r²SCAN+rVV10 predicts that the band of the rock of CH3 bonded to C (mixed with the twist of CH2 bonded to C and Zn; the highest in wavenumber of 4 such; one mode per cell) at the reacting site after the step ZnEt2 → ZnEt* + Et* on bare Ru(0001) (1.0 nm² cell) (remark: not checked against measurements; the product may have lower forms) has an out-of-plane IR intensity per cell of 0.0 km/mol.
rev-vdW-DF2 gives the band of the symmetric N-H stretch of NH2 bonded to Hf (one mode per cell) at the reacting site before the step N-Hf(NH2)(NEtMe)2* + NH3 → N-Hf(NH2)2(NEtMe)* + HNEtMe (earlier: Hf(NEtMe)4 binds at N-H and loses NEtMe as HNEtMe, then NH3 replaces the grafted group's NEtMe with NH2, releasing HNEtMe) on β-Si3N4(0001) with 6.0 NH2 and 6.0 NH per nm² (1.5 nm² cell) (remark: not checked against measurements) an out-of-plane IR intensity per cell of 1.2 km/mol.
rev-vdW-DF2 gives the band of the rock of CH3 bonded to Si (mixed with the antisymmetric Si-C stretch of CH3 bonded to Si; the 3rd highest in wavenumber of 3 such; 2 modes per cell) at the reacting site after the step SiMe3(NMe2) → SiMe3* + NMe2* on unpassivated Ge(100) reconstructed into asymmetric dimers with p(2×2) periodicity (1.3 nm² per periodic cell) (remark: not checked against measurements; the product may have lower forms) an out-of-plane IR intensity per cell of 0.3 km/mol.
rev-vdW-DF2 gives the band of the bend of OH bonded to Si (one mode per cell) at the reacting site after the step O-HfCl3* + MeOH → O-HfCl2(OMe)* + HCl (earlier: HfCl4 binds at O-H and loses Cl as HCl) on alpha-cristobalite SiO2 (101) surface carrying 4.9 × 10¹⁴ single silanols/cm² (1.6 nm² per periodic cell) (remark: not checked against measurements; the product may have lower forms) an out-of-plane IR intensity per cell of 18 km/mol.
rev-vdW-DF2 gives the band of the bend of GeH bonded to Ge and two Si (2 modes per cell) at the reacting site before the step O-H* + Hf(NMe2)4 → O-Hf(NMe2)3* + HNMe2 on Si0.5Ge0.5(100), with OH on each dimer's Si and H on its Ge, on alternate sides of the row (1.2 nm² cell) (remark: not checked against measurements; one random arrangement of the alloy) an out-of-plane IR intensity per cell of 0.8 km/mol.
rev-vdW-DF2 predicts that the band of the torsion of OH bonded to Hf (mixed with the motion of the slab's own bonds; one mode per cell) at the reacting site before the step O-H* + TaCl5 → O-TaCl4* + HCl on OH-covered monoclinic HfO2(-111) (2.3 terminal OH nm⁻², 2.3 bridging OH nm⁻²) (1.3 nm² per periodic cell) (remark: not checked against measurements; less sure, as it couples to atoms that were held) has an out-of-plane IR intensity per cell of 17 km/mol.
rev-vdW-DF2 gives the band of the skeletal bend at N bonded to two C, Ir and Ti (mixed with the skeletal bend at Ti bonded to three Ir and three N; the lower in wavenumber of 2 such; 2 modes per cell) at the reacting site after the step Ti(NMe2)4 → Ti(NMe2)3* + NMe2* on bare Ir(111) (1.0 nm² cell) (remark: not checked against measurements; the product may have lower forms) an out-of-plane IR intensity per cell of 1.3 km/mol.
GGA-PBEsol predicts that the band of the C-H stretch of CH bonded to three C (5 modes per cell) at the reacting site before the step C-H* + Hf(NMe2)4 → C-Hf(NMe2)3* + HNMe2 on (111)-oriented diamond with hydrogen termination (one H per topmost C) (0.9 nm² per periodic cell) (remark: not checked against measurements; rough, from few k-points) has an infrared band strength per cell, summed over the two in-plane axes of 0.0 km/mol.
GGA-PBEsol predicts that the band of the C-H stretch of CH3 bonded to three Mo (one mode per cell) at the reacting site after the step AlMe2(OiPr) → AlMe(OiPr)* + Me* on clean Mo(110) (1.1 nm² per periodic cell) (remark: not checked against measurements; the product may have lower forms) has an out-of-plane IR intensity per cell of 0.2 km/mol.
GGA-PBEsol predicts that the band of the C-C stretch of CH3 bonded to C (mixed with the skeletal bend at SiH2 bonded to N and O; bend of OH bonded to Ga and In; the 4th highest in wavenumber of 4 such; one mode per cell) at the reacting site before the step O-SiH2(NHtBu)* + H2O → O-SiH2(OH)* + tBuNH2 (earlier: SiH2(NHtBu)2 binds at O-H and loses NHtBu as tBuNH2) on OH-terminated amorphous InGaZnO4 (6.9 OH nm⁻²) (1.2 nm² per periodic cell) (remark: not checked against measurements; one small patch, and a learned potential made the glass) has an out-of-plane IR intensity per cell of 1.6 km/mol.
GGA-PBEsol predicts that the band of the O-H stretch of hydrogen-bonded OH bonded to two Al (the 2nd highest in wavenumber of 4 such; one mode per cell) at the reacting site after the step O-H* + (O)2HfCl2* → (O)3HfCl* + HCl (earlier: HfCl4 binds at O-H and loses Cl as HCl, then the grafted group loses Cl as HCl to another O-H) on hydroxylated α-Al2O3(0001) surface with 15.3 bridging OH groups per nm² (1.4 nm² per periodic cell) (remark: not checked against measurements; the product may have lower forms) has an out-of-plane IR intensity per cell of 0.2 km/mol.
rev-vdW-DF2 gives the band of the wag of NH2 bonded to Al (mixed with the torsion of NH3 bonded to Al; torsion of NH2 bonded to Al; the 4th highest in wavenumber of 4 such; 2 modes per cell) on AlN(0001) with Al on-top site coverages θ(NH2) = 0.75 and θ(NH3) = 0.25 (1.0 nm² per periodic cell) (remark: not checked against measurements; the slab has an unscreened polarization field) an out-of-plane IR intensity per cell of 0.0 km/mol.
rev-vdW-DF2 predicts that the band of the C-H stretch of CH bonded to two C and Cu (one mode per cell) at the reacting site after the step aniline → NHPh* + H* (aniline dissociates at a bond to H) on clean Cu(111) (0.9 nm² per periodic cell) (remark: not checked against measurements; the product may have lower forms) has an out-of-plane IR intensity per cell of 0.5 km/mol.
rev-vdW-DF2 predicts that the band of the C-C stretch of CH3 bonded to C (mixed with the symmetric N-C stretch of CH2 bonded to C and N; the 2nd highest in wavenumber of 3 such; one mode per cell) at the reacting site after the step Si-H* + Hf(NEt2)4 → Si-Hf(NEt2)3* + HNEt2 on Si(100)-(2×1):H with one H bonded to each Si of every dimer (1.2 nm² per periodic cell) (remark: not checked against measurements; the product may have lower forms) has an out-of-plane IR intensity per cell of 0.0 km/mol.
rev-vdW-DF2 predicts that the band of the symmetric C-H stretch of CH3 bonded to N (one mode per cell) at the reacting site after the step SiMe3(NMe2) → SiMe3* + NMe2* on bare InAs(110) (1.6 nm² cell) (remark: not checked against measurements; the product may have lower forms) has an out-of-plane IR intensity per cell of 0.2 km/mol.
GGA-PBEsol predicts that the band of the bend of OH bonded to three La (the 3rd highest in wavenumber of 4 such; 2 modes per cell) at the reacting site before the step O-H* + HfCl4 → O-HfCl3* + HCl on hydroxylated (0001) surface of hexagonal La2O3 with 10.0 OH groups per square nanometer (1.2 nm² per periodic cell) (remark: not checked against measurements; one of several forms of this termination) has an out-of-plane IR intensity per cell of 3.7 km/mol.